- 3R-copper indium oxide, uniaxially strained by +1% along [0001], zero transverse strain: GW (G₀W₀@PBEsol) calculated smallest direct gap 1.832 eV
- Al2PoS4 in I4/m, tetragonal: rVV10+SOC shear modulus (Hill average) 19.12 GPa, Young's modulus (Hill average) 45.26 GPa, elastic constant C11 46.18 GPa, elastic constant C12 -0.57 GPa, elastic constant C13 12.50 GPa, elastic constant C33 93.36 GPa
- CdMg2Te6Zn3 in P3m1, trigonal: r²SCAN volume 31.3 Å³/atom
- AgCa2Cd in Fm-3m, cubic, at the lattice parameters of Ca2AgIn: GGA-PBEsol phonon-limited resistivity at 300 K 12.9 μΩ cm
- La2Pd4PtAu3Ag2 in Pm: PET-MAD-S 1.6 (machine-learned potential) volume 19.4 Å³/atom
- HfNbRuZn in I4/mmm, tetragonal, under +3.38% shear between [001] and [110]: r2SCAN+SOC density of states within about 0.2 eV of the Fermi level 0.698 states/eV per atom, energy relative to the unstrained cell 3.695 meV/atom, shear stress 2.205 GPa
- Cu3Pt in R-3m, rhombohedral, at the lattice parameters of PtNi3: HSE12s density of states within about 0.2 eV of the Fermi level 0.245 states/eV per atom, mean Fermi velocity 11.78 10⁵ m/s
- rock-salt magnesium selenide in Fm-3m, cubic, +1.2% uniaxial deformation along [001]: r2SCAN+D3(BJ) energy relative to the unstrained cell 1.020 meV/atom, uniaxial stress, positive in tension 1.333 GPa